## IrTe2Cl (space group R3m), 193Ir Mössbauer spectrum
r²SCAN+rVV10 results
quadrupolar splitting for Ir: 2.87 mm/s
principal EFG component V_zz at the Ir site: 18.6 ×10²¹ V/m²
EFG asymmetry (Ir): 0.00